* TaPt (P4/mmm, tetragonal), (101) face, film thickness 9.2 Å: HSE12s E_vac − EF 4.90 eV
* ZrTiO4, (110) surface slab, approximately 7 Å in thickness, {100}-oriented in the parent tetragonal frame, selenium in place of the outermost oxygen: BLYP E_vac − EF 5.11 eV
* In2Te, (110) surface slab, ~12 Å thick, outermost In replaced by Ag: HISS (remark: doubtful: this k-mesh is coarse for a metal) E_vac − EF 4.52 eV
* WIr, (110) surface slab, ~8 Å thick, outermost Ir replaced by Rh: GGA-PBEsol E_vac − EF 4.36 eV
* TaRu5 (P-62m, hexagonal), (10-10) face, film thickness 16.4 Å: r²SCAN E_vac − EF 4.51 eV
* MoReS3Te (Pmn2_1, orthorhombic), two-dimensional crystal, 2 layers thick: r2SCAN+D3(BJ) (remark: doubtful) E_vac − EF 4.43 eV
* Y6Ga2Al (P-62m, hexagonal), (10-10) face, film thickness 20.2 Å: GGA-PBEsol E_vac − EF 2.94 eV
* Zr6RuIn (R-3), (10-10) surface, 11.7 Å film: r²SCAN E_vac − EF 3.58 eV
* RuCo2Ag (P3m1, trigonal), (11-20) face, film thickness 7.9 Å: mBEEF E_vac − EF 4.30 eV
* PtTe (P63/mmc), (10-10) surface, 14.6 Å film: GGA-PBEsol E_vac − EF 4.69 eV
* BaMnFeP2 (I-4m2), (100) surface, 7.6 Å film: r²SCAN E_vac − EF 3.23 eV
* Zr4NiGa (I422), (100) surface, 10.0 Å film: DFT-LDA E_vac − EF 3.38 eV